1. InGaZnO4 (amorphous, low density, 5.24 g/cm³), In atom (neighbours O at 2.09, 2.10 and 2.15 Å; H at 1.75 Å; nearest metal Ga at 3.05 Å; 1.75 Å from the defect) at an O vacancy holding one H (charge 0; as H on metal; the missing O was bonded to 2 In and 2 Zn; nearest metals In at 2.1 Å, Zn at 2.4 Å, In at 2.4 Å, Zn at 2.6 Å and Ga at 4.1 Å): HSE06 on r2SCAN geometries (remark: a learned potential made the glass; this form is never the stable one in HSE06) s-orbital spin population in the atom's PAW sphere 0.030 electrons, on-site p spin magnetisation within the PAW radius 0.018 electrons, d-orbital spin population in the atom's PAW sphere 0.001 electrons